DFT results

gas-phase dissociative electron attachment e⁻ + ZnMe(O2CH) → ZnMe + O2CH⁻ by CCSD(T)//ωB97X-D3(BJ) (remark: not checked against measurements) -> thermochemical threshold E_th(0 K) 1.35 eV
amorphous oxide of Ga and Zn in the atomic ratio 1:1, Zn atom (neighbours O at 1.85 and 2.00 Å; nearest metal Ga at 2.71 Å; 2.17 Å from the defect) with the most spin in its sphere at an O vacancy (charge +1; the missing O was bonded to 2 Ga and 1 Zn; nearest metals Ga at 1.9 Å, Zn at 2.2 Å, Ga at 2.9 Å, Ga at 3.0 Å and Ga at 3.6 Å) by LAK on r2SCAN geometries (remark: a learned potential made the glass; this form is never the stable one in HSE06) -> s contribution to the local spin moment in the PAW sphere 0.083 electrons, on-site p spin magnetisation within the PAW radius 0.069 electrons, d-orbital spin population in the atom's PAW sphere 0.000 electrons
H₂S adsorbed on the bare a-Al₂O₃ surface (a = amorphous), molecularly adsorbed at 0.90 per nm² by HSE06-D3//r2SCAN+rVV10 (remark: not checked against measurements; one small patch, and a learned potential made the glass; at best metastable, as a reacted form is lower in r2SCAN+rVV10) -> adsorption energy, defined as E(adsorbate/surface) − E(surface) − E(free adsorbate) -0.90 eV
gas-phase dissociative electron attachment e⁻ + SnMeI → SnI + CH3⁻ by B2GP-PLYP-D3(BJ)//ωB97X-D3(BJ) (remark: not checked against measurements) -> thermochemical threshold E_th(0 K) 2.30 eV
monoclinic zirconium oxide (P2₁/c, #14), aluminum substitutional on zirconium, net magnetization 2 μB (q = +1), 1 μB (q = 0) by DD-r2SCAN (remark: the same atoms are lower as another defect; the host also self-traps holes; such values missed their lab check) -> E_abs for hole photoemission to the valence band from q = +1 (vertical) 2.26 eV
amorphous Ga-Zn oxide (Ga:Zn = 2:1), Ga atom (neighbours O at 1.86, 1.86, 1.89 and 1.94 Å; nearest metal Ga at 3.09 Å; 4.28 Å from the defect) at an O vacancy (charge +1; the missing O was bonded to 2 Ga and 2 Zn; nearest metals Ga at 1.8 Å, Ga at 2.0 Å, Zn at 2.5 Å, Zn at 2.5 Å and Zn at 2.8 Å) by LAK on r2SCAN geometries (remark: a learned potential made the glass; this form is never the stable one in HSE06) -> s contribution to the local spin moment in the PAW sphere 0.020 electrons, on-site p spin magnetisation within the PAW radius 0.012 electrons, d-orbital spin population in the atom's PAW sphere 0.001 electrons
formation of the As(CF₃)⁺/H⁻ ion pair (cation rearranged) in electron collisions with free AsH(CF₃) molecules by PBE0-D3(BJ)//ωB97X-D3(BJ) (remark: not checked against measurements) -> thermochemical threshold E_th(0 K) 10.92 eV
O-deficient, Ni-doped monoclinic Hf₀.₅Zr₀.₅O₂ (P21/c), 6.25% of cation sites holding Ni and 3.12% of O sites empty for charge neutrality, fully relaxed, single Hf₁₅Zr₁₅Ni₂O₆₂ SQS by DFT (PBEsol) -> mean static dielectric constant at fixed strain 18.7, lowest principal static κ at fixed strain 15.8, intermediate principal clamped static permittivity ε^S 19.5, largest principal static relative permittivity ε^S 20.7